PBEsol gives the tetragonal CuAuNi2 (100) surface (space group I-4m2, No. 119) (film thickness 5.5 Å) (remark: doubtful) a magnetic moment per atom of 0.23 Bohr magnetons per atom.
PBEsol predicts that Pd substituting for Ir (Pd(Ir)) (site 2 of 3) in orthorhombic Ir5V3 (space group Amm2, No. 38) (1 of 20 replaced) has a substitution energy E_sub of 0.48 eV.
r2SCAN+rVV10 gives triclinic MgC5P2H16O9Cl2 (space group P-1, No. 2) a calculated maximum bandgap in the neighbourhood of the Fermi energy of 5.086 eV and a calculated HOMO-LUMO gap of 5.086 eV.
PBEsol predicts that a neutral Te vacancy (next to 6 Te) in SbTe5 (space group P2/m) (48-atom cell) has a D(E) averaged from about 0.4 eV below to about 0.4 eV above EF of 0.525 states/eV per atom.
r2SCAN gives tetragonal RuCaBa2O6 (space group I4/m, No. 87) (remark: not the ground state) a D(E) averaged from about 0.4 eV below to about 0.4 eV above EF of 0.335 states/eV per atom, a spin polarization ratio near the Fermi energy of 97.80 % and a maximum local spin moment of 1.390 μ_B.
r2SCAN+SOC predicts that Ge substituting for Ga in AgCd2GaS2Se2 (space group Pm) (1 in 4) (remark: doubtful: it includes the strain energy of another functional's geometry) has a substitution energy E_sub of 1.00 eV.
r2SCAN predicts that trigonal Pb2Ni9Ge (space group P-3m1, No. 164) has an energy relative to the composition-weighted average of Ni3Ge and Ni3Pb in their Pm-3m forms of 26.49 meV per atom.
HSE06 gives the tetragonal AgYLaMg (110) surface (space group P4mm, No. 99) (film thickness 7.9 Å) a calculated energy band gap of 0.00 eV.
LDA gives the (11-20) surface of AlBNP (space group P3m1) (9.5 Å film) a calculated energy band gap of 1.58 eV.
r2SCAN+D3(BJ)-ATM+SOC predicts that the (010) surface of ZrPd2Si2 (space group Cmc21) (11.2 Å film) has a D(E) averaged from about 0.2 eV below to about 0.2 eV above EF of 0.465 states/eV per atom.
PBEsol+DMFT gives W substituting for Fe (site 2 of 4) in Fe13Ge3 (space group Pm-3m) (1 in 26) a max. long-lived d moment (PM state) of 2.472 μ_B and a largest instantaneous d-shell magnetic moment of 2.686 μ_B.
PBEsol predicts that the cubic V4SbSe8 (001) surface (space group F-43m, No. 216) (film thickness 15.3 Å) has a specific surface energy of 0.27 J/m².
HSE06 predicts that Al substituting for Pb (Al(Pb)) (next to 2 S and 4 Te) in triclinic Pb6SSeTe4 (space group P1, No. 1) (1 of 18 replaced) (remark: doubtful: it includes the strain energy of another functional's geometry) has a substitution energy E_sub of 0.26 eV.
HSE06 gives a (11-20) slab of InCdPSe (film thickness ~8 Å, plane indexed on the ordered lattice, Sb replacing the outermost P atoms) a calculated energy band gap of 1.99 eV.
PBEsol predicts that rhombohedral Zn5S2SeTe2 (space group R3m, No. 160) has a bulk modulus B of 61 GPa.
WC gives the tetragonal LiRbBr2 (001) surface (space group P4/nmm, No. 129) (film thickness 9.6 Å) an IP of 5.70 eV.